Relaxed structures from a DFT study of C on P's site at the In core of the 90° Shockley partial in InP (F-43m)

They can include metastable forms and reference structures, such as a clean host or a free molecule. Learned potentials proposed many of the starting structures, and made any amorphous part.

The defect in the dipole's cell (CIn288P287, net moment 1 μB), relaxed in r2SCAN:
576
Lattice="20.4103 -20.5032 0.021 22.9027 20.5032 -0.0398 0 0 16.707" pbc="T T T"
P 11.44 -10.646 0.022
P 21.124 -7.252 0
P 28.301 -7.262 0
In 8.965 -6.364 0.014
In 23.53 -6.399 -0.002
In 30.7 -6.43 0.022
P 30.776 -3.863 0.008
P 37.694 -3.927 -0.001
P 8.878 -3.801 0.013
In 3.975 -2.978 0.008
In 1.119 0.433 0.004
In 8.269 0.425 0.047
P 36.88 2.941 -0.007
P 22.054 2.962 -0.014
In 17.369 3.886 -0.013
In 24.471 3.854 -0.015
P 17.428 6.432 0.001
P 24.594 6.413 -0.007
P 31.89 6.368 0.039
In 19.825 7.274 -0.007
In 27.015 7.265 -0.001
In 34.316 7.272 -0.006
P 12.65 9.793 -0.015
P 19.838 9.827 0.002
P 27.055 9.828 -0.006
In 15.044 10.629 0.03
In 22.236 10.692 -0.01
In 29.476 10.688 0.007
P 22.185 13.251 -0.015
P 29.449 13.254 -0.014
In 17.393 14.028 -0.004
In 24.591 14.106 -0.021
In 19.64 17.497 -0.031
P 3.547 -0.439 0.069
In 14.691 0.616 0.143
In 31.866 3.788 0.112
P 15.007 13.177 0.087
In 33.18 -3.086 0.288
P 33.93 -0.614 0.902
In 11.963 0.619 1.616
P 36.004 -0.626 1.742
In 15.431 -3.081 1.804
P 12.812 -3.736 1.91
P 17.491 -7.2 2.05
In 12.682 -6.309 2.01
P 20.025 -3.834 2.039
P 30.045 -0.498 2.004
P 22.921 -0.436 2.05
In 25.363 0.441 1.986
In 40.852 0.454 2.039
P 11.421 3.076 2.022
In 6.759 3.902 2.038
In 9.062 7.288 2.032
In 23.23 17.514 2.049
P 22.848 20.061 2.046
P 17.627 -17.502 2.089
In 20.037 -16.639 2.095
P 19.911 -14.085 2.091
P 27.083 -14.056 2.068
In 15.033 -13.249 2.096
In 22.318 -13.234 2.09
P 15.039 -10.671 2.09
P 22.283 -10.679 2.086
P 29.448 -10.675 2.077
In 31.858 -9.898 2.088
In 10.22 -9.762 2.112
In 17.453 -9.766 2.073
In 24.68 -9.817 2.088
P 31.844 -7.359 2.092
P 24.715 -7.263 2.083
P 10.236 -7.178 2.101
In 19.924 -6.391 2.095
In 27.113 -6.421 2.083
P 27.216 -3.862 2.072
P 5.237 -3.811 2.107
In 36.512 -3.139 2.102
In 22.455 -2.975 2.053
In 29.612 -3.04 2.092
In 7.666 -2.919 2.139
P 15.855 -0.512 2.099
In 4.809 0.432 2.127
In 18.242 0.421 2.055
P 4.4 2.977 2.072
P 18.493 2.976 2.075
P 25.699 2.989 2.059
In 35.545 3.729 2.079
In 20.892 3.849 2.073
In 28.155 3.823 2.07
In 13.794 3.955 2.085
P 35.511 6.326 2.068
P 21 6.407 2.082
P 28.241 6.391 2.08
P 13.84 6.482 2.085
In 30.676 7.241 2.13
In 16.249 7.265 2.095
In 23.402 7.279 2.081
P 16.246 9.809 2.115
P 23.437 9.839 2.081
P 30.708 9.822 2.095
In 18.638 10.663 2.093
In 25.849 10.7 2.081
P 18.587 13.216 2.094
P 25.817 13.263 2.072
In 20.974 14.088 2.076
In 28.236 14.13 2.077
P 20.841 16.645 2.058
In 34.225 -6.538 2.222
P 7.275 -0.373 2.244
P 33.033 2.887 2.25
P 34.163 -3.999 2.41
In 32.347 0.419 2.649
P 12.356 -0.449 3.914
In 28.818 0.427 4.035
In 37.087 0.432 3.993
P 13.868 -7.179 4.145
P 16.415 -3.791 4.123
P 23.651 -3.84 4.143
In 11.683 -2.935 4.063
P 26.432 -0.441 4.122
P 39.568 -0.434 4.057
In 1.145 0.438 4.149
P 14.936 2.955 4.127
P 36.851 2.975 4.148
P 7.875 3.104 4.149
In 39.291 3.848 4.129
In 24.494 3.854 4.15
In 10.256 3.953 4.143
P 10.256 6.49 4.123
P 24.445 16.653 4.142
In 19.64 17.529 4.134
P 21.231 -17.515 4.181
In 23.631 -16.657 4.184
P 16.276 -14.097 4.177
P 23.506 -14.104 4.179
In 18.693 -13.224 4.172
In 25.899 -13.247 4.175
P 11.424 -10.677 4.194
P 18.665 -10.662 4.159
P 25.852 -10.696 4.174
In 28.247 -9.868 4.17
In 13.839 -9.759 4.17
In 21.084 -9.824 4.172
P 21.135 -7.268 4.169
P 28.245 -7.327 4.173
In 30.658 -6.593 4.187
In 16.326 -6.355 4.166
In 23.535 -6.397 4.167
In 9.038 -6.243 4.192
P 30.635 -4.069 4.165
P 37.704 -3.901 4.204
P 9.085 -3.635 4.195
In 3.948 -2.988 4.185
In 18.886 -2.991 4.158
In 26.061 -2.987 4.151
P 3.554 -0.443 4.17
P 19.317 -0.442 4.2
In 14.749 0.38 4.207
In 21.754 0.43 4.158
P 29.351 2.946 4.181
P 22.075 2.982 4.158
In 17.322 3.83 4.165
P 17.41 6.389 4.18
P 24.612 6.418 4.162
P 31.879 6.353 4.242
In 19.806 7.25 4.172
In 34.311 7.241 4.163
In 12.654 7.294 4.177
In 27.032 7.28 4.164
P 12.641 9.832 4.176
P 19.829 9.806 4.176
P 27.081 9.85 4.164
In 15.052 10.616 4.212
In 22.225 10.679 4.17
In 29.505 10.733 4.174
P 22.178 13.238 4.163
P 29.513 13.315 4.159
In 17.395 14.046 4.188
In 24.581 14.096 4.157
In 31.846 3.774 4.331
P 15.027 13.156 4.264
In 8.364 0.587 4.39
In 32.92 -3.123 4.489
P 32.246 -0.634 5.127
In 10.844 0.587 5.67
P 30.166 -0.631 5.947
P 36.122 -0.499 6.137
In 40.824 0.438 6.147
P 20.095 -3.846 6.248
In 29.569 -3.125 6.234
In 22.516 -2.978 6.25
P 22.932 -0.436 6.245
In 25.341 0.459 6.236
P 11.438 3.035 6.183
P 25.682 3.003 6.249
In 20.893 3.84 6.247
In 13.83 3.85 6.231
In 28.123 3.855 6.242
P 13.839 6.408 6.239
In 9.062 7.282 6.227
P 25.807 13.245 6.244
In 20.975 14.097 6.248
In 28.223 14.105 6.241
P 20.838 16.657 6.226
In 23.228 17.527 6.228
P 22.858 20.078 6.194
P 17.602 -17.513 6.261
In 20.019 -16.651 6.265
P 19.897 -14.093 6.264
P 27.08 -14.063 6.277
In 15.073 -13.217 6.268
In 22.308 -13.246 6.268
P 15.053 -10.653 6.255
P 22.272 -10.688 6.264
P 29.448 -10.675 6.262
In 31.852 -9.876 6.292
In 10.22 -9.768 6.28
In 17.48 -9.806 6.259
In 24.67 -9.824 6.258
P 24.701 -7.27 6.259
P 31.843 -7.336 6.3
P 10.236 -7.182 6.279
P 17.526 -7.249 6.251
In 19.95 -6.402 6.257
In 27.101 -6.446 6.263
In 12.681 -6.311 6.258
P 27.174 -3.891 6.252
P 5.213 -3.843 6.263
P 12.749 -3.725 6.269
In 36.504 -3.047 6.276
In 7.629 -2.926 6.263
In 15.26 -2.934 6.265
P 6.998 -0.437 6.319
In 4.629 0.426 6.3
In 18.131 0.424 6.301
P 4.381 2.983 6.261
P 18.488 2.973 6.255
In 35.638 3.847 6.279
In 6.753 3.89 6.265
P 21.001 6.401 6.257
P 28.231 6.415 6.261
P 35.557 6.406 6.254
In 16.233 7.246 6.271
In 23.405 7.269 6.25
In 30.663 7.267 6.306
P 16.243 9.795 6.297
P 23.436 9.829 6.255
P 30.702 9.84 6.27
In 18.637 10.649 6.265
In 25.848 10.684 6.252
P 18.595 13.202 6.266
In 34.235 -6.528 6.368
P 15.676 -0.395 6.424
P 33.217 2.941 6.431
P 34.186 -3.984 6.486
In 33.84 0.465 6.821
P 10.575 -0.446 8.034
In 29.116 0.436 8.19
In 37.361 0.406 8.171
In 25.89 -13.196 8.349
P 25.867 -10.647 8.35
In 28.27 -9.813 8.346
P 13.896 -7.232 8.329
In 16.337 -6.396 8.348
P 16.476 -3.842 8.343
P 23.684 -3.834 8.345
In 18.922 -2.993 8.347
In 26.09 -2.959 8.34
In 11.283 -2.916 8.265
P 19.366 -0.457 8.339
P 26.628 -0.43 8.254
P 39.751 -0.449 8.283
In 21.766 0.438 8.326
P 36.879 2.938 8.347
P 7.936 2.98 8.326
P 22.072 2.989 8.341
P 29.386 2.977 8.31
P 15.01 3.097 8.338
In 10.294 3.894 8.283
In 17.384 3.898 8.348
In 24.487 3.866 8.339
In 39.294 3.857 8.326
P 10.256 6.441 8.302
P 24.6 6.421 8.346
In 12.659 7.242 8.329
In 19.835 7.284 8.348
In 34.307 7.253 8.347
P 12.65 9.786 8.34
P 27.055 9.829 8.348
In 22.24 10.696 8.344
P 29.445 13.248 8.339
P 22.187 13.254 8.338
In 17.393 14.028 8.349
In 24.592 14.108 8.333
P 24.463 16.665 8.316
In 19.641 17.497 8.322
P 21.215 -17.514 8.359
In 23.613 -16.654 8.364
P 16.28 -14.088 8.362
P 23.507 -14.095 8.358
In 18.701 -13.231 8.361
P 11.418 -10.668 8.376
P 18.672 -10.671 8.357
In 13.846 -9.8 8.353
In 21.087 -9.82 8.355
P 21.134 -7.26 8.352
P 28.297 -7.259 8.354
In 8.959 -6.371 8.37
In 23.541 -6.396 8.351
In 30.697 -6.428 8.375
P 30.77 -3.861 8.362
P 37.693 -3.927 8.353
P 8.861 -3.815 8.37
In 3.975 -2.978 8.361
P 3.54 -0.439 8.424
In 1.113 0.434 8.358
In 8.189 0.404 8.394
P 17.445 6.442 8.357
P 31.882 6.361 8.392
In 27.02 7.267 8.353
P 19.844 9.835 8.356
In 15.043 10.626 8.385
In 29.475 10.686 8.361
P 15.006 13.176 8.441
In 31.863 3.782 8.466
In 33.175 -3.086 8.642
In 14.556 0.582 8.55
P 33.929 -0.615 9.256
In 12.066 0.589 9.812
P 36.002 -0.626 10.096
P 12.762 -3.725 10.288
In 25.38 0.446 10.344
P 17.627 -17.502 10.445
P 27.081 -14.059 10.42
In 22.317 -13.235 10.447
P 15.036 -10.684 10.448
P 22.281 -10.679 10.444
P 29.446 -10.675 10.428
In 31.857 -9.898 10.438
In 24.678 -9.815 10.443
P 31.843 -7.359 10.444
P 24.714 -7.259 10.441
In 19.941 -6.405 10.444
In 27.112 -6.417 10.438
In 12.683 -6.305 10.391
P 27.209 -3.857 10.435
P 20.091 -3.844 10.448
In 22.512 -2.97 10.434
In 29.607 -3.038 10.449
In 15.292 -2.946 10.442
P 30.04 -0.497 10.359
P 22.942 -0.429 10.409
In 40.856 0.453 10.397
P 4.392 2.977 10.425
P 11.429 3.032 10.368
P 18.511 2.978 10.434
P 25.705 2.993 10.416
In 35.544 3.724 10.434
In 28.159 3.825 10.426
In 6.753 3.897 10.385
In 13.795 3.926 10.406
In 20.902 3.853 10.436
P 35.507 6.32 10.423
P 21.007 6.411 10.437
P 28.242 6.393 10.435
P 13.845 6.463 10.436
In 9.061 7.287 10.379
In 16.248 7.261 10.445
In 23.407 7.282 10.437
P 23.439 9.842 10.435
P 30.708 9.822 10.45
In 18.638 10.663 10.446
In 25.851 10.701 10.435
P 18.588 13.217 10.447
P 25.816 13.263 10.425
In 20.974 14.089 10.43
In 28.235 14.128 10.432
P 20.842 16.646 10.411
In 23.231 17.516 10.403
P 22.854 20.063 10.407
In 20.037 -16.637 10.453
P 19.908 -14.083 10.453
In 15.031 -13.261 10.453
In 10.219 -9.763 10.471
In 17.464 -9.818 10.451
P 17.515 -7.254 10.452
P 10.237 -7.178 10.457
P 5.235 -3.814 10.462
In 36.511 -3.14 10.455
In 7.666 -2.922 10.503
P 15.919 -0.456 10.464
In 4.791 0.431 10.49
In 18.287 0.419 10.459
In 30.677 7.241 10.486
P 16.247 9.807 10.468
In 34.224 -6.538 10.575
P 7.246 -0.382 10.614
P 33.03 2.885 10.604
P 34.162 -4 10.762
In 32.344 0.417 11.003
P 12.338 -0.43 12.199
In 37.087 0.432 12.347
P 39.568 -0.434 12.412
In 28.818 0.428 12.394
P 21.233 -17.515 12.538
In 23.634 -16.658 12.541
P 16.276 -14.096 12.536
P 23.507 -14.104 12.535
In 18.693 -13.223 12.54
In 25.9 -13.247 12.526
P 11.424 -10.677 12.55
P 18.665 -10.662 12.549
P 25.852 -10.696 12.527
In 28.247 -9.867 12.521
In 13.838 -9.756 12.528
In 21.083 -9.823 12.533
P 21.134 -7.267 12.53
P 28.245 -7.326 12.527
P 13.87 -7.178 12.512
In 30.657 -6.592 12.54
In 16.328 -6.356 12.546
In 23.534 -6.396 12.527
P 30.635 -4.068 12.519
P 23.651 -3.839 12.539
In 3.95 -2.988 12.54
In 18.889 -2.992 12.542
In 26.061 -2.985 12.523
In 11.698 -2.902 12.474
P 3.564 -0.442 12.547
P 26.432 -0.439 12.487
In 1.153 0.438 12.514
In 21.783 0.43 12.529
P 14.934 2.94 12.475
P 29.352 2.947 12.538
P 22.082 2.984 12.52
P 36.851 2.975 12.504
P 7.876 3.101 12.496
In 17.314 3.823 12.513
In 39.291 3.848 12.486
In 10.259 3.949 12.452
In 24.499 3.856 12.509
P 17.41 6.384 12.531
P 24.615 6.42 12.518
P 10.255 6.488 12.469
In 19.805 7.249 12.524
In 34.311 7.242 12.518
In 12.653 7.293 12.514
In 27.035 7.282 12.52
P 12.641 9.831 12.525
P 19.83 9.806 12.53
P 27.083 9.852 12.519
In 22.225 10.679 12.524
In 29.506 10.734 12.53
P 22.178 13.238 12.517
P 29.516 13.316 12.513
In 17.395 14.046 12.541
In 24.582 14.097 12.511
P 24.446 16.653 12.496
In 19.64 17.529 12.487
In 9.042 -6.239 12.55
P 37.704 -3.901 12.557
P 16.421 -3.796 12.599
P 9.095 -3.633 12.558
P 19.36 -0.449 12.584
In 14.737 0.354 12.552
P 31.879 6.353 12.598
In 15.051 10.616 12.562
P 15.027 13.156 12.617
In 8.368 0.586 12.738
In 31.847 3.775 12.687
In 32.921 -3.123 12.843
P 32.246 -0.633 13.482
In 10.872 0.606 13.975
P 30.167 -0.631 14.303
P 36.121 -0.499 14.491
In 40.824 0.439 14.502
P 11.426 3.053 14.519
In 13.809 3.87 14.537
P 17.604 -17.512 14.617
In 20.022 -16.652 14.623
P 19.901 -14.095 14.626
P 27.084 -14.063 14.629
In 15.074 -13.205 14.625
In 22.31 -13.244 14.623
P 22.274 -10.687 14.622
P 29.449 -10.675 14.613
P 15.056 -10.641 14.613
In 31.854 -9.876 14.641
In 10.224 -9.763 14.639
In 17.468 -9.756 14.638
In 24.671 -9.825 14.612
P 24.701 -7.272 14.616
P 10.241 -7.179 14.633
In 19.933 -6.389 14.608
In 27.101 -6.448 14.618
In 12.686 -6.298 14.636
P 27.179 -3.894 14.615
P 5.215 -3.841 14.618
P 12.816 -3.722 14.647
In 29.572 -3.125 14.592
In 22.459 -2.981 14.633
In 36.505 -3.047 14.629
In 7.634 -2.935 14.615
P 22.929 -0.445 14.621
In 25.336 0.456 14.604
P 4.392 2.983 14.616
P 18.479 2.967 14.608
P 25.681 3 14.608
In 20.886 3.837 14.605
In 6.762 3.892 14.612
In 28.122 3.855 14.599
In 35.639 3.852 14.634
P 13.836 6.421 14.587
P 20.998 6.398 14.611
P 28.231 6.415 14.617
P 35.56 6.412 14.609
In 16.233 7.249 14.616
In 9.065 7.284 14.571
In 23.402 7.267 14.605
P 16.243 9.797 14.649
P 23.435 9.828 14.609
P 30.705 9.842 14.625
In 18.636 10.65 14.617
In 25.847 10.685 14.606
P 18.595 13.202 14.619
P 25.808 13.246 14.597
In 20.975 14.097 14.602
In 28.225 14.107 14.594
P 20.838 16.656 14.579
In 23.228 17.526 14.582
P 22.857 20.076 14.551
P 31.844 -7.335 14.652
P 17.504 -7.197 14.655
In 34.236 -6.528 14.72
P 20.031 -3.837 14.661
P 7.047 -0.436 14.7
In 4.665 0.428 14.67
In 18.143 0.416 14.673
In 30.664 7.269 14.662
P 34.188 -3.983 14.839
P 15.692 -0.456 14.76
P 33.219 2.944 14.785
In 15.415 -3.059 14.902
In 33.841 0.467 15.175
P 10.715 -0.433 16.392
In 29.116 0.437 16.546
In 37.36 0.409 16.523
In 11.324 -2.954 16.618
P 39.748 -0.45 16.634
P 26.629 -0.433 16.614
In 10.294 3.915 16.615
P 21.223 -17.516 16.712
In 23.621 -16.654 16.718
P 16.281 -14.083 16.715
P 23.511 -14.096 16.711
In 18.699 -13.219 16.715
In 25.893 -13.197 16.701
P 18.672 -10.66 16.711
P 25.871 -10.649 16.703
In 21.086 -9.808 16.709
In 28.274 -9.816 16.699
In 13.869 -9.744 16.705
P 13.961 -7.176 16.68
In 16.358 -6.068 16.7
C 16.463 -3.844 16.7
P 23.675 -3.838 16.7
In 18.587 -3.114 16.702
In 26.08 -2.961 16.695
P 19.316 -0.558 16.697
In 21.706 0.404 16.683
P 7.945 2.989 16.682
P 29.389 2.978 16.664
P 14.951 3.131 16.686
In 39.294 3.862 16.679
P 10.257 6.455 16.656
In 12.659 7.253 16.677
P 24.462 16.664 16.669
